DFT results

Within DFT-LDA, MgHg$_{2}$ZnTe$_{4}$ (R3m, No. 160) is found to have a heat of formation of -0.36 eV/atom.
Within DFT (PBEsol), SrBr$_{2}$ (Pnma, No. 62) is found to have a heat of formation of -2.29 eV/atom. Measurements on SrBr2 (P4/n) find a formation enthalpy of -171 kcal/mol (298 K).
BaMgPdCd (R3m) was studied in r²SCAN+SOC, where its heat of formation equals -0.45 eV/atom.
Ti3N (R-3c) was studied in BLYP, where its heat of formation equals -0.92 eV/atom.
Within HSE06 hybrid DFT, VSi (P2$_{1}$3, No. 198) is found to have a heat of formation of -0.52 eV/atom.
Zr$_{4}$PdLi (P4/mmm, No. 123) was studied in HSE06 hybrid DFT, where its heat of formation equals -0.23 eV/atom.
Within OFR2, Zn$_{6}$S$_{5}$Se (P3m1, No. 156) is found to have a heat of formation of -0.87 eV/atom.
PbP$_{2}$Te$_{4}$ (R$\bar{3}$m, No. 166) was studied in DFT-LDA, where its heat of formation equals 0.02 eV/atom.
Within r2SCAN meta-GGA, LiCa$_{2}$Mg$_{3}$Au$_{6}$ (Cmmm, No. 65) is found to have a heat of formation of -0.65 eV/atom.
Within PET-OMAD-S (machine-learned potential), Hg2Zn4S3Se3 (P3m1) is found to have a heat of formation of -0.53 eV/atom.
Within r2SCAN meta-GGA, Sc$_{3}$FeO (Pm$\bar{3}$m, No. 221) is found to have a heat of formation of -1.27 eV/atom.
Within rev-vdW-DF2, MgPb$_{3}$SnTe$_{5}$ (R3m, No. 160) (remark: doubtful: it includes the strain energy of another functional's geometry) is found to have a heat of formation of -0.47 eV/atom.
Ta$_{2}$Ti$_{2}$GeSi (P4mm, No. 99) was studied in MACE-MPA-0 (machine-learned potential), where its heat of formation equals -0.52 eV/atom.
CaSnPb3S5 (Imm2) was studied in HSE06 hybrid DFT, where its heat of formation equals -0.87 eV/atom.
Within rev-vdW-DF2, Sc$_{2}$CAs (P6$_{3}$/mmc, No. 194) is found to have a heat of formation of -0.95 eV/atom.
Within mBEEF, LaCuGe (P$\bar{6}$m2, No. 187) is found to have a heat of formation of -0.70 eV/atom.
Within HSE06 hybrid DFT, Zr$_{2}$CoRh (P4/mmm, No. 123) is found to have a heat of formation of -0.75 eV/atom.
BaMgF4 (Cmc21) was studied in vdW-DF-C09 (remark: doubtful: it includes the strain energy of another functional's geometry), where its heat of formation equals -3.94 eV/atom.
Within DFT (PBEsol), Sc$_{2}$SSeH$_{2}$ (P$\bar{3}$m1, No. 164) is found to have a heat of formation of -1.36 eV/atom.
AgPdAl$_{2}$ (Fm$\bar{3}$m, No. 225) was studied in revTPSS, where its heat of formation equals -0.46 eV/atom.
Within PET-OMat-S (machine-learned potential), Mg$_{4}$AuIn (I422, No. 97) is found to have a heat of formation of -0.22 eV/atom.
BaPdAs$_{2}$ (Cmcm, No. 63) was studied in DFT (PBEsol), where its heat of formation equals -0.87 eV/atom.
Within MACE-MPA-0 (machine-learned potential), Co$_{4}$Ni$_{6}$CuAg (I4/mmm, No. 139) is found to have a heat of formation of 0.06 eV/atom.
Zr$_{3}$NiPdCuAl$_{3}$ (P$\bar{6}$, No. 174) was studied in AM05 (remark: doubtful: it includes the strain energy of another functional's geometry), where its heat of formation equals -0.62 eV/atom.
FeAu$_{2}$Cu (P4/mmm, No. 123) was studied in r²SCAN+rVV10, where its heat of formation equals 0.03 eV/atom.
KGaTe$_{2}$ (I4/mcm, No. 140) was studied in r2SCAN meta-GGA, where its heat of formation equals -0.85 eV/atom.
Within DFT-LDA, BaPdO$_{3}$ (R$\bar{3}$, No. 148) (remark: doubtful: it includes the strain energy of another functional's geometry) is found to have a heat of formation of -1.74 eV/atom.
Within LAK, Ti$_{3}$Pt$_{3}$PbSi$_{2}$ (Imm2, No. 44) (remark: doubtful: it includes the strain energy of another functional's geometry) is found to have a heat of formation of -0.82 eV/atom.
Cd2MgZn3S6 (P1) was studied in DFT (PBEsol), where its heat of formation equals -0.86 eV/atom.
Within SCAN, Ag$_{5}$H$_{4}$F (R$\bar{3}$m, No. 166) (remark: doubtful: it includes the strain energy of another functional's geometry) is found to have a heat of formation of 0.01 eV/atom.
Mg$_{3}$Ga (I4/mmm, No. 139) was studied in r2SCAN meta-GGA, where its heat of formation equals -0.06 eV/atom.
Within PBEsol+D3(BJ), ordered BeSe$_{0.4}$Te$_{0.6}$ (I$\bar{4}$m2, No. 119) is found to have a heat of formation of -0.45 eV/atom.